First-principles data

When MgCd₄Te₅ (I4̄m2) is calculated with PBEsol, the Hill shear modulus is 13.43 GPa, the Hill-averaged Young's modulus is 36.27 GPa, the stiffness matrix element C11 is 62.74 GPa and the stiffness matrix element C12 is 24.35 GPa.

When TiVGeSi₃ (C2) is calculated with PET-OMAD-S (machine-learned potential), the Hill shear modulus is 110.7 GPa and the Hill-averaged Young's modulus is 265.8 GPa.